Calculated properties

According to PBEsol+D3(BJ), BeCuP in F-43m has an E_f of -0.12 eV per atom.
According to PET-OMAD-S (machine-learned potential), HfZrIn in P6₃/mmc has an E_f of -0.24 eV per atom.
At the AM05 level, V₆Pd₂CuAu in Amm2 (remark: doubtful: it includes the strain energy of another functional's geometry) shows an E_f of -0.12 eV per atom.
At the r2SCAN level, Cr₅S₄ in I4/m (remark: not the ground state; doubtful) shows an E_f of -0.67 eV per atom.
Experiment gives SiC (phase not stated) a formation enthalpy of -65.3 kJ/mol (298 K, marked uncertain). According to PBEsol, SiC in Ama2 has an E_f of 0.71 eV per atom.
At the mBEEF level, Cs₂HgClBr₃ in Immm shows an E_f of -1.52 eV per atom.
According to HSE06, Li₂CdI₄ in I-42m has an E_f of -1.17 eV per atom.
According to HSE06, Zn₂PbO₄ in Fd-3m has an E_f of -1.14 eV per atom.
At the PET-MAD-S 1.6 (machine-learned potential) level, ScAgPb in F-43m shows an E_f of -0.31 eV per atom.
According to r2SCAN, Si3N2O3 in Cmcm (remark: doubtful: it relaxed to a cell whose proportions differ from the given one's by over 8%) has an E_f of -1.92 eV per atom.
At the r2SCAN level, Ni₈Sn in I4/mmm shows an E_f of -0.01 eV per atom.
At the HSE06 level, Sc₂Cd in Cmcm shows an E_f of -0.23 eV per atom.